First-principles data

NbV2As (Ama2) by PBEsol => mean distance from Nb to its 14 nearest neighbours 2.810 Å